DFT results

Compound, Space group, Case, Theory, Remark, Result
4H-SiC, -, "silver at the silicon position (Ag_Si), 4H polytype, charge 0, spin 3/2, on the hexagonal site of Si, about C3v symmetry, nucleus: C with 4 Si at 1.88 Å, 4.77 Å from the atom with the most spin, mean of 6 alike", r²SCAN on HSE06 geometries, in a test radical the isotropic part was over 25% off the all-electron value, carbon-13 contact hyperfine coupling 4.97 MHz; b(¹³C) (where A∥ = a + 2b) 1.28 MHz
amorphous GaZnO_x (Ga/Zn = 2/1), -, "Ga atom (bonded to 4 O; 3.51 Å from the defect) at an O vacancy (charge 0; the missing O was bonded to 3 Ga; nearest metals Ga at 1.5 Å, Ga at 1.9 Å, Ga at 2.2 Å, Ga at 3.1 Å and Zn at 3.4 Å)", r²SCAN, such values missed their lab check; a learned potential made the glass; includes a lasting rearrangement of the glass, ⁷¹Ga QCC (C_Q) -15.7 MHz; EFG asymmetry parameter η 0.68
bare Au(111), -, "reaction AlMe3 → AlMe2* + Me* (dissociative adsorption), 1.16 nm² cell", transition-state theory on r²SCAN+rVV10, this method missed its lab check on barriers, log10 of the rate constant in s⁻¹ from the adsorbed state at 100 °C 11.2; log10 of the rate constant in s⁻¹ from the adsorbed state at 200 °C 11.6; log10 of the rate constant in s⁻¹ from the adsorbed state at 300 °C 11.8; log10 of the rate constant in s⁻¹ from the adsorbed state at 400 °C 12.0
zinc-blende CdTe, F-43m, "As on Te's site next to a vacancy of Te, in its lowest form at each charge", DD-r²SCAN, not checked against measurements, "lowest of the three principal elastic dipole components, charge +1, Fermi level pinned to the VBM (positive = lattice dilation) 4.1 eV; median eigenvalue of Pij for q = +1 and EF = Ev (positive = lattice expansion) 4.2 eV; P_max(q = +1, EF = E_VBM), largest eigenvalue of the elastic dipole tensor (positive = expansion) 4.5 eV"
bare amorphous Al2O3, -, "Si atom (in C4H12NSi; bonded to N and 2 C, and to O of the surface) of reacted SiMe3(NMe2) (split into C4H12NSi (on Al and O) and CH3 (on Al)), coverage 0.90 per nm²", r²SCAN+rVV10, "one small patch, and a learned potential made the glass; other products may be lower", bond distance R(Si–N) 1.79 Å; bond distance R(Si–C) 1.85 Å; d(Si–O_surf) 1.65 Å; vertical distance above the highest heavy atom of the adsorbate-free surface 1.5 Å
"hydroxylated hexagonal La2O3(0001), with 10.0 OH per nm²", -, "band of the O-H stretch of weakly hydrogen-bonded OH bonded to three La (one mode per cell) at the reacting site after the step O-H* + O-HfCl3* → (O)2HfCl2* + HCl (earlier: HfCl4 binds at O-H and loses Cl as HCl), 1.2 nm² cell", r²SCAN+rVV10, not checked against measurements; one of several forms of this termination; the product may have lower forms, infrared intensity per cell for polarization perpendicular to the surface 19 km/mol
"amorphous mixed oxide of indium, gallium and zinc in the atomic proportions 5:1:3", -, "11 non-hydroxyl O atoms (those within 4 Å of the defect) at interstitial H (charge +1; as a hydroxyl; nearest metals Zn at 2.4 Å, Ga at 2.4 Å, In at 2.4 Å, In at 2.5 Å and Zn at 2.6 Å)", r²SCAN, "not checked against measurements; a learned potential made the glass; without the cell's charged background, about 0.2 eV higher per unit of positive charge", "mean O 1s ΔBE (initial state, same atoms, defective minus defect-free) 0.12 eV"
"amorphous mixed oxide of indium, gallium and zinc in the atomic proportions 4:1:1", -, metal with a share of the trapped electrons at interstitial H (charge -1; with two electrons trapped on metals), HSE06 on r²SCAN geometries, "such values missed their lab check, which had only other elements; a learned potential made the glass; some sites may ionize in a larger cell; some sites aren't minima in HSE06; most sites include a lasting rearrangement of the glass; most sites are probably less stable than at charge +1", "absolute value of C_Q(¹¹⁵In), averaged over 46 In-occupied sites 276 MHz; unsigned quadrupolar coupling C_Q of the ¹¹⁵In nucleus, lowest value among 46 sites where the species is In 72 MHz; maximum magnitude of the ¹¹⁵In quadrupolar coupling constant C_Q over 46 In sites 467 MHz; ¹¹⁵In NQCC (C_Q) magnitude scatter (1σ, N = 46 In sites) 83 MHz; ¹¹⁵In NMR quadrupolar coupling magnitude abs(C_Q), averaged over the 13 sites with 3 In–O bonds each 323 MHz; ¹¹⁵In NMR quadrupolar coupling magnitude abs(C_Q), averaged over the 23 sites with 4 In–O bonds each 266 MHz"
diamond cubic Si, Fd-3m, "Te on Si's site next to interstitial O, charge +1, spin 1/2, about Cs symmetry, nucleus: Si with 3 Si at 2.33 to 2.34 Å and 1 Te at 2.58 Å, 4.44 Å from the atom with the most spin", r²SCAN on HSE06 geometries, probably depends on the cell's size; the isotropic part lacks core polarization, ²⁹Si isotropic hyperfine coupling constant -13.4 MHz; silicon-29 dipolar hyperfine coupling constant (A∥ − A_iso)/2 -7.58 MHz
"freestanding (101)-oriented HfO₂ thin film 8 cation layers thick, cut from the ferroelectric orthorhombic Pca2_1 phase", -, "polar c axis, 36 Å² surface cell with 3 H₂O adsorbed per face and 1 H⁺ moved from the P+ face to the P− face", PBEsol on r²SCAN+rVV10 geometries, not checked against measurements; the bare film is only metastable, "total adsorption energy E_ads of H₂O per cell, referenced to the clean film (negative = exothermic) -9.822 eV"
diamond-cubic Ge, Fd-3m, "aluminum–nitrogen defect pair (Al_Ge–N_Ge), at the measured lattice, charge -1, spin 1/2, about Cs symmetry, nucleus: Ge with 4 Ge at 2.45 Å, 6.2 Å from the atom with the most spin, mean of 2 alike", r²SCAN on HSE06 geometries, this charge is never the stable one, net unpaired spin inside the atomic Voronoi polyhedron 0.021 electrons
amorphous InGaO_x (In/Ga = 1/1), -, "O atom (bonded to 3 Ga; 1.66 Å from the defect) at interstitial H (charge -1; as a hydroxyl; nearest metals Ga at 2.4 Å, In at 2.5 Å, In at 2.6 Å, Ga at 2.6 Å and Ga at 2.8 Å)", r²SCAN, "such values missed their lab check; a learned potential made the glass; it may ionize in a larger cell; metals trap two of the electrons, and in HSE06 such forms are almost never as stable as charge +1; includes a lasting rearrangement of the glass", ¹⁷O quadrupole coupling C_Q (eQV_zz/h) 4.80 MHz; EFG asymmetry parameter η 0.78